PBE gives a (100)-oriented surface of Ga₃PAs₂ in Imm2 (3.9 Å thin film) an ionization potential of 5.2 eV.
HSE06@PBE gives an atomically thin sheet of ordered As₂Te₁.₅Se₁.₅ (remark: doubtful) an ionization potential of 4.9 eV.
r2SCAN+D4 gives a sheet of LiO4I in I41/a (4 layers) an ionization potential of 8.9 eV.
PBEsol predicts that the (010) surface of GaAlP2 in Pmc21 (13.3 Å film) has an ionization potential of 5.4 eV.